Calculated properties

formula; case; functional; remark; separation of cation layers 1 and 2 (layer 1 outermost, mean of the two faces) [Å]; separation of cation layers 2 and 3 (layer 1 outermost, mean of the two faces) [Å]
a free-standing (211) film of 5 cation layers cut from antipolar orthorhombic (Pbca) HfO2; indexed on a 10.0 × 5.2 × 5.0 Å cell, bare; r2SCAN+rVV10; not checked against measurements; 2.941; 2.936